First-principles data

Crystal, Space group, System, Method, Result
830 °C-grown diamond (C) B-doped to 10^17.4 cm⁻³, -, -, our DFT code (r2SCAN), log10 of the hole concentration in cm⁻³ 16.35; log₁₀(solubility/cm⁻³) 18.43; supersaturation in energy terms -0.423 eV
NaCl-type neptunium antimonide(100), -, -, RPBE, H adsorption energy (RPBE) 0.87 eV
GaP with dopant densities of 10^19.8 cm⁻³ for Be and 10^19.7 cm⁻³ for Te after growth at 1000 °C with anion share 0.35, -, -, HSE (33% exact exchange) defect and phase energies in mass action, log₁₀(solubility/cm⁻³) 19.96; supersaturation in energy terms -0.0882 eV
Hg-doped Al13Ga19In4N36, -, -, VASP (PBE+U), energy barrier for hole capture 0.297 eV; emission energy 2.19 eV
LaTlTe4, P4/nbm, -, r2SCAN+rVV10, theoretical density 6.79 g/cm³; E_hull (compound itself excluded from the hull) 23 meV per atom; E_coh 3.67 eV/atom
TlBi2Cl7, P-1, -, G0W0@r2SCAN (with r2SCAN's spin-orbit coupling added), calculated lowest direct G₀W₀ quasiparticle gap including SOC 4.40 eV; calculated energy of the minimum direct gap above Eg in G₀W₀ with SO coupling 0.10 eV
BaLaS2, R-3m, (10-17) surface, GGA-PBE, specific surface energy 0.59 J m⁻²
"SiO2: α-quartz with 3 Ge and 1 O added, and 3 Si removed, in charge state −2, structure 1d9fc1", -, -, our DFT code (PBEsol), energy referenced to the starting point -1.23 eV
Rb4GeO4, C2/c, -, r²SCAN, theoretical density 4.18 g/cm³; E_hull (compound itself excluded from the hull) -54 meV per atom; E_coh 3.79 eV/atom
RbSnCl3 (rubidium tin trichloride), R3c, -, HSE, calculated electronic band gap 3.96 eV
"3C-SiC:NV⁻ at an applied strain of (+2, +2, −1)%", -, -, ΔSCF r2SCAN, photon energy of the ZPL 0.8059 eV
CaHfN2, R-3m, -, r²SCAN, atomic volume 13.0 A^3/atom